{"formula": "LiCd2GaS4", "sg": "I-42m", "xc": "r²SCAN", "mass density [g/cc]": 3.928, "average nearest-neighbor distance [Å]": 2.372, "cell parameter a [Å]": 5.748, "lattice constant c [Å]": 11.00, "mean distance between the cadmium site and the 4 closest atoms [Å]": 2.535}
{"formula": "YGaF6", "sg": "Fm-3m", "case": "+1% equibiaxial strain in (001)", "xc": "PET-MAD-S 1.6+D3(BJ) (machine-learned potential)", "V/N [Å³/atom]": 17.0}